[LAK on r2SCAN geometries] low-density a-InGaZnO₄ (ρ = 4.75 g/cm³), H atom (neighbours Ga at 1.54 Å (which has 3 O), Zn at 2.00 Å (4 O); nearest O at 2.47 and 2.75 Å; H at 2.19 Å) at an O vacancy holding two H (charge 0; as two H on metals; the missing O was bonded to 2 In, 1 Ga and 1 Zn; nearest metals Zn at 2.0 Å, Ga at 2.4 Å, In at 2.5 Å, In at 2.5 Å and Ga at 3.3 Å) (remark: such values missed their lab check, which had only other elements; a learned potential made the glass): quadrupole coupling C_Q of ²H = 0.099 MHz, field-gradient asymmetry η = 0.01